Computed values

scalar-relativistic r2SCAN gives a two-atom system of uncharged Ga and Rh in free space (ΔE = E_pair − ΣE_atom, lowest electronic state identified) (remark: not checked against measurements) a pair potential V(r) at r = 1.3 Å of 34.75 eV, a pair potential V(r) at r = 1.4 Å of 20.30 eV, a pair potential V(r) at r = 1.5 Å of 11.17 eV, a pair potential V(r) at r = 1.6 Å of 5.427 eV, a pair potential V(r) at r = 1.8 Å of -0.334 eV and a pair potential V(r) at r = 2 Å of -2.277 eV.

r2SCAN-D4//ωB97X-D3(BJ) predicts that the electron-induced dipolar dissociation of gaseous WFCl into Cl⁻ and WF⁺ (remark: not checked against measurements; a ground state's spin is unsure) has a minimum energy thermochemically required for the reaction at 0 K of 9.00 eV.

r2SCAN gives P-4m2 Si₃Ge with 7.5×10²⁰ Te atoms/cm³ occupying 2.08% of the Si positions (ordered alloy, periodic array of neutral dopants, site beside 2 Si and 2 Ge, at the undoped r2SCAN lattice, site symmetry mm2, no spin-orbit coupling) (remark: not checked against measurements; another form is close in energy, and other methods may prefer it; the sampled k-points may miss some valleys) an EF − EC (undoped host with the same number of electrons in jellium) of 0.534 eV.

DD-PBE0 on HSE06 geometries gives interstitial F complexed with interstitial F in 4H-carborundum (4H polytype, charge -1, spin 1/2, about Cs symmetry, nucleus: C with 4 Si at 1.85 to 1.89 Å, 2.65 Å from the atom with the most spin, mean of 2 alike) (remark: this charge is never the stable one) a ¹³C Fermi contact term a of 27.0 MHz, a ¹³C anisotropic hyperfine parameter b (A∥ = a + 2b) of 3.72 MHz and a Voronoi spin population of the atom of 0.037 electrons.